DFT results

According to GFN1-xTB (tight binding), SnSi₄Ge₅ [I4̄m2] has a Voigt–Reuss–Hill shear modulus of 33.88 GPa, an E_Hill of 88.18 GPa, an elastic constant C11 of 126.7 GPa, an elastic constant C12 of 39.02 GPa and an elastic constant C13 of 57.08 GPa.